Simulation summary

compound	symmetry	system	functional	remark	maximum zone-center phonon frequency (no LO-TO splitting) [cm⁻¹]
ordered Sn0.4Si0.2Ge0.4	R3m	P = 4 GPa	r2SCAN	without LO-TO splitting	391
NbZnF6	P312	P = 5 GPa	r2SCAN	without LO-TO splitting	635
Co3MoCr2Ta6	Immm	-	SevenNet-l3i5 (machine-learned potential)	without LO-TO splitting	221
A15 PtV3	-	+1.5% [110] uniaxial strain, lateral dimensions fixed	CHGNet 0.3.0 (machine-learned potential)	without LO-TO splitting	191